First-principles data

r2SCAN run on LiAc2OsO6 in P21/c finished: net spin moment = 0.00 μB/atom
r2SCAN run on Ca4FeCo(CN)4 in C2/m, monoclinic finished: formation energy = -0.53 eV atom⁻¹
PBEsol, harmonic run on Tl2PdSnSe4 in I4/mcm, tetragonal, element: Tl finished: lowest Γ-point optical phonon frequency (PBEsol, negative if imaginary) = 17 1/cm, highest Γ-point phonon frequency without LO-TO splitting (PBEsol) = 252 1/cm, lowest cell-doubling zone-boundary phonon frequency from PBEsol (imaginary frequencies given as negative) = 11 1/cm, most negative imaginary-mode wavenumber calculated with the PBEsol functional (0 if none) = 0 1/cm, PBEsol highest phonon frequency ω_max = 257 1/cm, average phonon wavenumber in GGA-PBEsol = 108 1/cm
r2SCAN run on Pb2TiTcO6 in Pnc2, orthorhombic finished: maximum local moment m_max = 1.49 μ_B, saturation magnetisation μ_0M_s = 0.00 T, FM stabilisation energy against the most favourable competing order = -299 meV per magnetic atom